{"formula": "orthorhombic Mg8Sb3AsN2", "sg": "Amm2", "xc": "HSE06", "remark": "doubtful: it includes the strain energy of another functional's geometry", "Mg4Sb2N–Mg4As2N mixing energy (I4/mmm endmembers as reference) [meV/atom]": 11.29}